amorphous In-Ga-Zn oxide (In:Ga:Zn = 2:1:3), In atom (bonded to 5 O; 3.95 Å from the defect) at an O vacancy (charge +2; the missing O was bonded to 3 In and 1 Zn; nearest metals In at 2.3 Å, In at 2.3 Å, In at 2.4 Å, Zn at 2.8 Å and Zn at 3.3 Å)
functional: LAK on r2SCAN geometries
remark: such values missed their lab check, which had only other elements; a learned potential made the glass
nuclear quadrupole interaction constant C_Q(¹¹⁵In): 159 MHz

Si–O bond rupture in Si(OH)F2-OH on reaction with HF in aqueous medium, microsolvated by 3 extra waters, 1 mol/L etchant, associative route
functional: LC-ωPBE-D3(BJ)/SMD//B3LYP-D4
remark: this method missed its lab check
free energy of intermediate 1 (adduct) at 25 °C with respect to the separated reactants: 14.6 kJ/mol
Gibbs free energy change from the separated reactants to the second intermediate, an adduct, at 25 °C: 12.2 kJ/mol
G_rel of the product complex (25 °C, reference: infinitely separated reactants): 17.9 kJ/mol

m-hafnia, Si atom occupying a Hf lattice site complexed with a Zr atom occupying a Hf lattice site (SiHf–ZrHf), charge -1, spin 1/2, about C1 symmetry, nucleus: O with 3 Hf at 2.05 to 2.15 Å, 2.75 Å from the atom with the most spin
functional: DD-PBE0 on HSE06 geometries
isotropic ¹⁷O hyperfine constant A_iso: -29.5 MHz
¹⁷O anisotropic HFCC A_aniso (A∥ = A_iso + 2A_aniso): -2.97 MHz
electric quadrupole interaction constant eQV_zz/h of O-17: -0.87 MHz
∫(ρ↑ − ρ↓) dV over the atom's Voronoi cell: 0.036 electrons

a-InZnO (In:Zn = 1:2), O atom (bonded to 3 In and 1 Zn; 3.52 Å from the defect) at an O vacancy (charge 0; the missing O was bonded to 2 In and 2 Zn; nearest metals In at 1.5 Å, Zn at 1.9 Å, Zn at 2.4 Å, In at 2.5 Å and Zn at 2.9 Å)
functional: LAK on r2SCAN geometries
remark: such values missed their lab check; a learned potential made the glass; includes a lasting rearrangement of the glass
oxygen-17 quadrupolar coupling C_Q: -2.55 MHz

(10-10) surface of β-Si3N4 bearing 4.5 NH2 and 4.5 NH per square nanometer, band of the rock of NH2 bonded to Si (the higher in wavenumber of 2 such; 2 modes per cell) at the reacting site after the step N-H* + HfCl4 → N-HfCl3* + HCl, A_cell = 1.3 nm²
functional: rev-vdW-DF2
remark: not checked against measurements; the product may have lower forms
IR band intensity per simulation cell (electric field along the surface normal): 0.7 km/mol

pyridine adsorbed on Si(111), with one OH on each top Si atom, molecularly adsorbed at 0.87 per nm²
functional: rev-vdW-DF2//r2SCAN+rVV10
remark: not checked against measurements; an idealized termination
adsorption energy, negative when adsorption is favourable: -0.67 eV

a-GaZnO (Ga:Zn = 1:1), O atom (bonded to 3 Ga; 3.17 Å from the defect) at an O vacancy (charge 0; the missing O was bonded to 2 Ga and 1 Zn; nearest metals Zn at 1.4 Å, Ga at 1.7 Å, Ga at 3.0 Å, Ga at 3.1 Å and Ga at 3.4 Å)
functional: r²SCAN
remark: not checked against measurements; a learned potential made the glass; with the core hole its sign may differ
initial-state O 1s core-level binding energy shift relative to the O average in the defect-free film: -0.03 eV
ΔE_B(O 1s, initial state) with respect to the same site in the defect-free cell: -0.33 eV

zinc-blende SiGe, P atom occupying a Ge lattice site complexed with O in an interstitial position (P_Ge–O_i), an ordered alloy, charge -1, C2v symmetry, local vibrational mode: the 5th highest of 8, mostly of atoms other than the defect's O and P
functional: r²SCAN
mode frequency (harmonic): 423 1/cm

(0001) surface of α-Al2O3 with 2.9 HF per nm² adsorbed on the clean surface, A = 1.37 nm² per surface cell
functional: HSE06//r2SCAN+rVV10
vacuum-referenced VBM of the slab's upper half: -9.18 eV
LUMO level of the upper half of the slab relative to vacuum: -2.61 eV

HfSiO4 in I41/amd, P on Si's site next to Y on Hf's site, charge -1, spin 1/2, about C1 symmetry, nucleus: Si with 4 O at 1.62 to 1.63 Å, 5.47 Å from the atom with the most spin
functional: DD-PBE0 on HSE06 geometries
remark: this charge is never the stable one
∫(ρ↑ − ρ↓) dV over the atom's Voronoi cell: 0.001 electrons

zircon-type ZrSiO4, Al atom occupying a Si lattice site (AlSi), charge +1, spin 1, about C2 symmetry, nucleus: O with 1 Si at 1.63 Å and 2 Zr at 2.12 to 2.34 Å, 2.79 Å from the atom with the most spin, mean of 2 alike
functional: HSE
remark: a lower, rearranged state exists
isotropic ¹⁷O hyperfine constant A_iso: -2.66 MHz
¹⁷O anisotropic HFCC A_aniso (A∥ = A_iso + 2A_aniso): -3.07 MHz
electric quadrupole interaction constant eQV_zz/h of O-17: 2.90 MHz
asymmetry parameter of the electric-field-gradient (EFG) tensor: 0.87
∫(ρ↑ − ρ↓) dV over the atom's Voronoi cell: 0.033 electrons
local s-channel spin population (PAW-sphere projection): 0.001 electrons

exit-channel complex of the gas-phase GaF3 + In(CH3)3 → Ga(CH3)F2 + In(CH3)2F ligand exchange, in the singlet electronic state
functional: PW6B95-D3(BJ)//ωB97X-D3(BJ)
remark: not checked against measurements
H − H(separated reactants) at 298 K: -255.6 kJ/mol

amorphous In-Zn oxide (In:Zn = 1:5), O atom (bonded to 2 In and 2 Zn; 2.53 Å from the defect) at an O vacancy (charge +2; the missing O was bonded to 4 Zn; nearest metals Zn at 1.9 Å, Zn at 2.2 Å, Zn at 2.5 Å, Zn at 2.5 Å and Zn at 3.3 Å)
functional: HSE06 on r2SCAN geometries
remark: such values missed their lab check; a learned potential made the glass; the sign means little, as η is near 1
oxygen-17 quadrupolar coupling C_Q: -1.80 MHz

bond-breaking step N2H4* → NH2NH* + hydrogen adatom on molybdenum (110) with a preadsorbed PF3 density of 3.6 nm⁻², lateral cell area: 1.12 nm²
functional: harmonic transition-state theory on optB88-vdW//rev-vdW-DF2
remark: the same calculation in rev-vdW-DF2 missed its lab check on clean surfaces' barriers; the barrier may be too high, as the path starts above the reactants' lowest state; any barrier to entering the layer is left out
log10 of the unblocked reaction probability per gas-surface encounter at 300 °C (no blocking by the layer): 0.0

Ge/Ce-codoped Hf0.5Zr0.5O2 in the antipolar Pbca phase, 6.25 cation% Ge and 6.25 cation% Ce, fully relaxed, single Hf14Zr14Ge2Ce2O64 SQS
functional: r²SCAN
remark: not checked against measurements
energy referenced to the polar Pca21 structure: 16.4 meV per formula unit

tetragonal niobium trialuminide in I4/mmm, #139, Mn atom occupying a Nb lattice site (MnNb)
functional: r²SCAN
partial charge on manganese from Bader analysis: -0.44 e
μ(Mn): 2.85 Bohr magnetons
relaxation volume: -3.9 Å3
shortest Mn-Al interatomic distance: 2.65 Å

bare (110) surface of InAs, band of the Hf-Cl stretch of Cl bonded to Hf (the higher in wavenumber of 2 such; one mode per cell) at the reacting site after the step HfCl4 → HfCl3* + Cl*, A_cell = 1.6 nm²
functional: GGA-PBEsol
remark: not checked against measurements; the product may have lower forms
IR band intensity per simulation cell (electric field along the surface normal): 26 km/mol

O/Ru(0001) at θ = 1/4 ML, hcp hollow sites, (2×2), band of the antisymmetric Ru-O stretch of O bonded to Al and three Ru (one mode per cell) at the reacting site after the step AlMe3 → AlMe2* + Me*, A_cell = 1.0 nm²
functional: rev-vdW-DF2
remark: the product may have lower forms
average length of the stretching bonds: 2.128 Å

amorphous phase of In-Ga-Zn-O with 1:3:2 cation stoichiometry, Ga atom (bonded to 4 O; 3.36 Å from the defect) at an O vacancy holding one H (charge -1; as H on metal; the missing O was bonded to 2 Ga and 1 Zn; nearest metals Ga at 1.5 Å, Ga at 1.6 Å, Zn at 2.0 Å, Ga at 3.5 Å and Zn at 3.5 Å)
functional: r²SCAN
remark: not checked against measurements; a learned potential made the glass; metals trap two of the electrons, and in HSE06 such forms are almost never as stable as charge +1; without the cell's charged background, about 0.2 eV higher per unit of positive charge; with the core hole its sign may differ
initial-state Ga 1s core-level binding energy shift relative to the Ga average in the defect-free film: 0.12 eV
ΔE_B(Ga 1s, initial state) with respect to the same site in the defect-free cell: -0.09 eV

5-atom Bi cluster on bare CoSi2(111), ending in a Si-Co-Si trilayer, most stable configuration found, no reaction with the surface
functional: RPBE
remark: the same calculation in r2SCAN+rVV10 missed its lab check; a larger cell may hold a lower, longer shape
binding energy per atom relative to isolated adatoms (positive = bound): -0.45 eV
adatom detachment energy (one atom, final state an isolated adatom): -1.00 eV
E_b/n relative to isolated gas-phase atoms (positive = bound): 2.67 eV
E_3 + E_2 − E_N (adsorbed clusters, N the total number of atoms): -0.96 eV

acac adsorbed on Al/Ru-terminated RuAl(110), acac: acetylacetonate
functional: rev-vdW-DF2
nearest-neighbour C_ads–Ru_surf distance: 2.12 Å
nearest-neighbour O_ads–Al_surf distance: 1.85 Å
nearest-neighbour O_ads–Ru_surf distance: 2.17 Å
r_max(C–C), adsorbate-internal bonds: 1.51 Å
r_max(C–O), adsorbate-internal bonds: 1.40 Å

one Be interstitial in carbon-doped oxide (SiCOH) with one in four bridges being CH2, charge state +2, averaged over the lowest-energy site in each cell
functional: r²SCAN
remark: this method missed its lab check; the glass is a bond-switching model
distance between Be and the closest atom: 1.61 Å

tetragonal tungsten disilicide in I4/mmm, #139, H bound to the W vacancy, nearest neighbors of H: 1 Si
functional: r²SCAN
partial charge on hydrogen from Bader analysis: -0.65 e
H Bader volume: 6.1 Å3

initially bare NbN(100), after replacing 2.6 N per nm² by 3 Cl each, reaction N(surface) + 3/2 Cl2(g) → 3 Cl(surface) + 1/2 N2(g), 0.78 nm² cell
functional: RPBE//r2SCAN+rVV10
remark: not checked against measurements
mean ΔE_rxn from zero up to this coverage: -4.13 eV